gas-phase reaction Mo(OMe)6 + NH3 → Mo(NH2)(OMe)5 + MeOH / ωB97M-V//PBE0-D3(BJ) (remark: not checked against measurements; the barrier from the reactants' complex may be much higher) / single-step enthalpy barrier at 298 K from separated reactants: 80.2 kJ mol⁻¹ / single-step activation free energy from separated reactants at 298 K and 1 bar: 135 kJ mol⁻¹ / single-step activation free energy from separated reactants at 500 K and 1 bar: 170 kJ mol⁻¹ / single-step activation free energy from separated reactants at 700 K and 1 bar: 203 kJ mol⁻¹
gas-phase reaction SiMe3Et → SiHMe3 + C2H4 / ωB97M(2)//PBE0-D3(BJ) (remark: not checked against measurements) / ΔH^‡(298 K), single step: 384.2 kJ mol⁻¹
gas-phase reaction Zn(N(CH3)2)(C2H5) → ZnH(C2H5) + CH3NCH2 / PBE0-D3(BJ) (remark: the same calculation in ωB97M-V missed its lab check on main-group barriers) / ΔH‡_298 (single step): 168.6 kJ mol⁻¹ / ΔS‡ at 298 K and 1 bar for one step: -14 J/(mol K)
gas-phase reaction Mo(OMe)6 → MoH(OMe)5 + HCHO / PBE0-D3(BJ) (remark: not checked against measurements) / ΔH^‡(298 K), single step: 206.1 kJ mol⁻¹ / Δ‡S (one step, 298 K, 1 bar): -7 J/(mol K)
the gas-phase reaction GaMe2(OMe) → GaHMe2 + HCHO / ωB97M(2)//PBE0-D3(BJ) (remark: not checked against measurements; the saddle lies below the separated products) / ΔH^‡(298 K), single step: 150.5 kJ mol⁻¹
gas-phase reaction Ru(C2H5)Cp(CO) + B(OH)(OSiH3)2 → RuH(OB(OSiH3)2)(C2H5)Cp(CO), second reactant: a molecular model of boron's hydroxyl; surface modeled: silica / ωB97M-V//ωB97X-D3(BJ) (remark: not checked against measurements) / enthalpic barrier at 298 K from infinitely separated reactants along the singlet reaction path: 82.3 kJ mol⁻¹
gas-phase reaction CHF3 → CF2 + HF / r2SCAN+rVV10//PBE0-D3(BJ) (remark: the same calculation in ωB97M-V missed its lab check on main-group barriers) / ΔH‡_298 (single step): 278.2 kJ mol⁻¹
gas-phase reaction ReO3Et → ReO3H + C2H4 / ωB97M(2)//PBE0-D3(BJ) (remark: not checked against measurements) / ΔH^‡(298 K), single step: 250.7 kJ mol⁻¹
gas-phase protolysis RuCp2 + N2H4 → Ru(NH2NH)Cp + CpH / r2SCAN-D4//ωB97X-D3(BJ) (remark: the same calculation in ωB97M-V missed its lab check on activation energies; the saddle lies below the separated products; part of the path wasn't followed, so the barrier may be higher) / enthalpic barrier at 298 K from infinitely separated reactants along the singlet reaction path: 154.5 kJ mol⁻¹
gas-phase reaction IrCl3 + NH3 → IrCl2(NH2) + HCl / CCSD(T)//PBE0-D3(BJ) (remark: not checked against measurements; the program warned about an electronic state; a large T1 diagnostic; the products need a change of spin; the barrier from the reactants' complex may be much higher) / single-step enthalpy barrier at 298 K from separated reactants: -9.8 kJ mol⁻¹
gas-phase reaction BH3 → BH + H2 / PBE0-D3(BJ)//ωB97M-V (remark: the same calculation in ωB97M-V missed its lab check on main-group barriers; the saddle lies below the separated products) / ΔH‡_298 (single step): 360.4 kJ mol⁻¹
gas-phase reaction Cu(acac)2 → Cu(acac)(CH3) + CH3C(O)CHCO, acac: acetylacetonate / optB88-vdW//PBE0-D3(BJ) (remark: the same calculation in ωB97M-V missed its lab check on main-group barriers; the saddle lies below the separated products; a bond opens before this saddle, over an unknown barrier) / ΔH‡_298 (single step): 182.1 kJ mol⁻¹